First-principles data

Formula & Space group & Case & Functional & Calculated band gap E$_{g}$ [eV] \\
\hline
GeP & - & sheet, -0.5% biaxial strain in its plane & GLLB-SC & 2.61 \\
BaO$_{2}$Zr & R3m & -1% uniaxial strain along [0001] & LAK & 0.26 \\
N$_{2}$S$_{2}$SiV$_{2}$ & P$\bar{6}$m2 & -2.4% biaxial strain in the (0001) plane & DFT-PBE & 0.00 \\
Be$_{4}$CdS$_{5}$ & R3m & - & BLYP & 1.75 \\